{"formula": "BaPbZr2O6", "sg": "No. 123", "xc": "SevenNet-l3i5 (machine-learned potential)", "V/N [Å³/atom]": 15.2}
{"formula": "Tm2Ho2HfNi15", "sg": "No. 123", "xc": "GGA-PBE", "V/N [Å³/atom]": 13.7}
{"formula": "LuGaO3", "sg": "No. 185", "xc": "r²SCAN", "formation energy from the elements [eV atom⁻¹]": -3.00}
{"formula": "TaNb2VC2", "sg": "No. 8", "case": "+2.4% uniaxial deformation along [100]", "xc": "GGA-PBEsol", "theoretical bandgap energy [eV]": 0.00}
{"formula": "MnRh2O4", "sg": "Fd-3m", "xc": "r²SCAN", "net magnetic moment μ [Bohr magnetons per atom]": 0.00}
{"formula": "Mg2Co2OF6", "sg": "No. 227", "xc": "PBE+U", "maximum local spin moment [μB]": 2.770}
{"formula": "Ni2Ge", "sg": "No. 194", "case": "using the Pt2Ge cell parameters", "xc": "GGA-PBEsol", "net magnetic moment μ [Bohr magnetons per atom]": 0.00}
{"formula": "CuAu-I ordered InGaAs2", "sg": "P-4m2", "xc": "PBE+D3(BJ)", "lowest zone-center optical phonon frequency (negative if imaginary) [cm^-1]": 54.93}